Calculated properties

compound & space group & case & theory & remark & result \\
\hline
ZrOTe & P4/nmm & Se substituting for Te, 1 in 8 & PET-OMat-S (machine-learned potential) & doubtful: it includes the strain energy of another functional's geometry & substitutional energy -0.7 eV \\
trigonal CN$_{2}$Ta$_{2}$W & No. 156 & neutral V$_\text{N}$ center (next to 6 Ta), 24-atom cell & PBEsol & - & electronic density of states near the Fermi level (within about 0.4 eV) 0.254 states/eV per atom \\
A15 triniobium aluminide & - & bismuth substituting for niobium ($\mathrm{Bi_{Nb}}$), 1/24 substitution & PBEsol & - & substitutional energy 0.5 eV \\
Sc2CdSnO6 & R3 & neutral Sn-on-Cd antisite, 40-atom cell & HISS & doubtful & calculated maximum bandgap in the neighbourhood of the Fermi energy 2.911 eV \\
Sr$_{2}$IrAuIn$_{4}$ & Amm2, orthorhombic & neutral indium vacancy defect ($\mathrm{v_{In}}$) (12-fold site), 32-atom supercell & r2SCAN+D3(BJ)+SOC & - & electronic density of states near the Fermi level (within about 0.4 eV) 0.477 states/eV per atom \\
MgCdZnS3 & Imm2 & - & PBEsol & - & average volume per atom 22 Å³/atom \\
CuAl$_{2}$Se$_{4}$ & P$\bar{4}$2m, tetragonal & neutral aluminum vacancy defect ($\mathrm{v_{Al}}$), vs. pure elements, 28 atoms/cell & PBEsol & - & formation energy E$_{f}$ 3.1 eV \\
Y3Ni2Si2 & Immm & (010) surface, 6.1 Å film & PBEsol & - & electronic density of states near the Fermi level (within about 0.2 eV) 1.073 states/eV per atom \\
lithium hexahydridoplatinate(IV) (Li$_{2}$PtH$_{6}$) & Fm$\bar{3}$m, cubic & (111) face, 11.4 Å thick layer & HSE06 & - & calculated minimum vertical band gap 4.565 eV \\
Y$_{4}$RuNi$_{3}$ & P4/mmm, tetragonal & neutral yttrium vacancy defect ($\mathrm{v_{Y}}$) (next to 4 Ni and 4 Ru), vs. pure elements, 32 atoms/cell & PBEsol & - & formation energy E$_{f}$ 3.9 eV \\
Ba3Nb4O12 & Im-3m & Ca substituting for Ba, 1 in 6 & r2SCAN+SOC & doubtful & electronic density of states near the Fermi level (within about 0.4 eV) 0.178 states/eV per atom \\
Pd$_{2}$Ag$_{2}$Zn & I4/mmm, tetragonal & - & PBEsol & - & K$_{0}$ 148 GPa \\